First-principles data

| Formula | Space group | Functional | Result |
|---|---|---|---|
| RbCu$_2$ZrCl$_8$ | P$\bar{1}$, #2 | r2SCAN+rVV10 | shortest Cu–Cl distance 2.21 angstrom; shortest Zr–Cl distance 2.42 angstrom; shortest Rb–Cl distance 3.25 angstrom |
| Sr$_3$Au$_4$Zn$_2$ | C2/m, #12 | r2SCAN meta-GGA | shortest Au–Zn distance 2.61 angstrom; shortest Sr–Au distance 3.18 angstrom |